Calculated properties

Al/Al(111), single adatom at a B-type step with alternating Al and Mn edge atoms
functional: r2SCAN+rVV10
remark: this method missed its lab check on metal adatoms; the added element's arrangement is assumed
adatom binding energy at the foot of the step, relative to the free atom (negative if bound): -3.535 eV

Pt/Os(0001) (single adatom, B step, triangular microfacet)
functional: r2SCAN+rVV10
remark: this method missed its lab check on metal adatoms
adatom binding energy at the foot of the step, relative to the free atom (negative if bound): -6.498 eV

Sb/Ru(0001) (single adatom, B step, triangular microfacet)
functional: PBEsol
remark: not checked against measurements
adatom binding energy at the foot of the step, relative to the free atom (negative if bound): -5.593 eV

lone Ti adatom at a square-microfaceted A step on Ag(111)
functional: RPBE
remark: the same calculation in r2SCAN+rVV10 missed its lab check on metal adatoms; the adatom is metastable, as it's lower once it enters or rearranges the surface
adatom binding energy at the foot of the step, relative to the free atom (negative if bound): -2.908 eV